Computed values

* InGaZnO4 in a low-density amorphous state at 4.75 g/cm³, In atom (bonded to 5 O; 3.81 Å from the defect) at an O vacancy holding one H (charge -1; as H on metal; the missing O was bonded to 3 In; nearest metals In at 1.6 Å, In at 1.9 Å, In at 2.1 Å, Zn at 3.0 Å and Zn at 3.3 Å): LAK on r2SCAN geometries (remark: such values missed their lab check, which had only other elements; a learned potential made the glass; it may ionize in a larger cell; metals trap two of the electrons, and in HSE06 such forms are almost never as stable as charge +1) ¹¹⁵In quadrupolar coupling constant C_Q 454 MHz